formula	symmetry	system	functional	largest spin moment on one atom [μB]
MnFeV₂O₆	R3	-	r2SCAN	4.300
GdTeO₃F	P-1	-	PBE+U	6.840
KMgNiO₆I	P312	+1.2% biaxial strain in the (0001) plane	HSEsol	1.698
CdVO₃	Cmmm	-	revTPSS	1.020
AgCrMo2O8	C2/c	-	PBE+U	2.910
VP2O7	P21	-	HSE06	0.813
NaLiCo2O3	P212121	-	r2SCAN	2.500
Sr₂TiMnO₆	P4/mmm	-	TPSS	2.595